Computed values

Compound, Space group, Case, Functional, Remark, Result
GaHf3N2, P63/mmc, (10-10) surface, RPBE, "on (10−10), next to Ga and Hf", "Ea(N2(g) dissociative adsorption, RPBE) 1.14 eV; dissociative chemisorption energy of N2 with fragments on neighbouring sites at the RPBE level -1.72 eV"
YGe2, Cmmm, (010) surface, RPBE, "on the first side of (010), next to Ge and Y", "Ea(N2(g) dissociative adsorption, RPBE) 2.16 eV; dissociative chemisorption energy of N2 with fragments on neighbouring sites at the RPBE level 0.51 eV; N2 dissociation TS energy (RPBE) 2.159 eV"
Hf3FeN (1 3 0) surface, "Cmcm, #63", -, RPBE, on (130), "Ea(N2(g) dissociative adsorption, RPBE) 0.00 eV"
CaIrAl4Si2 (1 0 2) surface, "P4/mmm, #123", -, RPBE, "on (102), next to Al and Si", "Ea(N2(g) dissociative adsorption, RPBE) 1.95 eV"
Ti2V2Co (1 1 0) surface, "I4/mmm, #139", -, RPBE, on (110), "Ea(N2(g) dissociative adsorption, RPBE) 0.00 eV"
ScHf3Si4 (1 0 0) surface, "Pmm2, #25", -, RPBE, "on the HfSi side of (100), with the saddle 1.76 eV below the gas", "Ea(N2(g) dissociative adsorption, RPBE) 0.00 eV"
TaNiSi (1 0 1) surface, "Pnma, #62", -, RPBE, "on (101), next to Ni and Ta", "Ea(N2(g) dissociative adsorption, RPBE) 0.18 eV; activation barrier Ea for N2(ads) dissociation calculated with the RPBE functional 0.86 eV; N2 dissociation TS energy (RPBE) 0.176 eV"
tetragonal Fe3B (1 1 0) surface, "I-4, #82", -, RPBE, "on (110), next to B and Fe", "Ea(N2(g) dissociative adsorption, RPBE) 1.46 eV; N2 dissociation TS energy (RPBE) 1.46 eV; dissociative chemisorption energy of N2 with fragments on neighbouring sites at the RPBE level -0.30 eV"
Zr10ReSb5 (1 0 0) surface, "I422, #97", -, RPBE, "on (100), with the saddle 1.77 eV below the gas", "Ea(N2(g) dissociative adsorption, RPBE) 0.00 eV"
CuGeAsTe (0001) surface, "R3m, #160", -, RPBE, "on the As side of (0001), next to As and Ge", "Ea(N2(g) dissociative adsorption, RPBE) 4.05 eV; dissociative chemisorption energy of N2 with fragments on neighbouring sites at the RPBE level 3.34 eV; N2 dissociation TS energy (RPBE) 4.05 eV"
HfZr2Mn9 (10-10) surface, "P3m1, #156", -, RPBE, "on the HfMn2 side of (10−10), nearest to Mn", "Ea(N2(g) dissociative adsorption, RPBE) 0.04 eV"
CrB-type ScSi, Cmcm, (010) surface, RPBE, "on (010), next to Sc and Si", "Ea(N2(g) dissociative adsorption, RPBE) 0.84 eV; activation barrier Ea for N2(ads) dissociation calculated with the RPBE functional 1.17 eV; N2 dissociation TS energy (RPBE) 0.84 eV; dissociative chemisorption energy of N2 with fragments on neighbouring sites at the RPBE level -1.30 eV"